[ωB97X-D3(BJ)] gaseous ScEt2(NH2)⁻, doublet, rearranged, anion of: amidodiethylscandium: Hirshfeld charge on Sc = 0.11 e, Hirshfeld spin on Sc = 0.90